Calculated properties

CsCl-type AuCs [Pm-3m] (compare: structure) was studied in LDA against the same structure relaxed again, where its energy in LDA above the lower structure in its try's report equals 61 meV per atom.